Simulation summary

CrMnRhSi (F-43m) | DFT-r2SCAN | dNN(Cr–Mn) 2.55 Å | dNN(Cr–Si) 2.55 Å | dNN(Mn–Rh) 2.55 Å
HgCd2AuO4 (C2/m) | DFT-r2SCAN | dNN(Au–O) 1.94 Å | dNN(Hg–O) 1.98 Å | dNN(Cd–O) 2.27 Å
Pd8Mg2Si (Immm) | DFT-r2SCAN | dNN(Pd–Si) 2.32 Å | dNN(Mg–Pd) 2.71 Å | closest Pd–Pd contact distance 2.73 Å
BaRh2GeP (I4mm) | DFT-r2SCAN | dNN(Rh–P) 2.31 Å | dNN(Rh–Ge) 2.46 Å | dNN(Ba–P) 3.43 Å
Cs2Mg2SnTe4 (C2/m) | r²SCAN+rVV10 | dNN(Mg–Te) 2.72 Å | dNN(Sn–Te) 3.22 Å | dNN(Cs–Te) 3.84 Å
KPbPtBr6 (P1) | r²SCAN+rVV10 | dNN(Pt–Br) 2.47 Å | dNN(Pb–Br) 3.02 Å | dNN(K–Br) 3.21 Å
BeAgPO4 (I-4) | DFT-r2SCAN | dNN(P–O) 1.54 Å | dNN(Be–O) 1.64 Å | dNN(Ag–O) 2.40 Å
Pr2GeBr2 (P-3m1) | r²SCAN+rVV10 | dNN(Pr–Ge) 3.01 Å | dNN(Pr–Br) 3.06 Å
Pd2BaS3 (P4_12_12) | DFT-r2SCAN | dNN(Pd–S) 2.30 Å | dNN(Ba–S) 3.17 Å
CeBaO2Cl (P4mm) | r²SCAN+U | dNN(Ce–O) 2.31 Å | dNN(Ba–O) 2.61 Å | dNN(Ce–Cl) 2.95 Å
ZnZrY (P4/nmm) | DFT-r2SCAN | dNN(Zr–Zn) 2.83 Å | dNN(Y–Zn) 2.89 Å
Zn2Pd3Ti4 (P-3m1) | DFT-r2SCAN | dNN(Ti–Pd) 2.57 Å | dNN(Pd–Zn) 2.65 Å
NpPr3K4S8 (R-3m) | r²SCAN+rVV10 | dNN(Np–S) 2.84 Å | dNN(Pr–S) 2.88 Å | dNN(K–S) 3.20 Å
GaNi3La2 (P6_3/mmc) | DFT-r2SCAN | dNN(Ni–Ga) 2.39 Å | closest Ni–Ni contact distance 2.39 Å | dNN(La–Ni) 3.08 Å
InMg5Y6 (Cmmm) | DFT-r2SCAN | dNN(Y–Mg) 3.25 Å | dNN(Y–In) 3.28 Å
Co2MnPaO6 (P1) | r²SCAN+U | dNN(Mn–O) 1.93 Å | dNN(Co–O) 1.98 Å | dNN(Pa–O) 2.11 Å